First-principles data

RbCsSbF5 (Cmcm, #63); r²SCAN; volume: 20.4 Å³/atom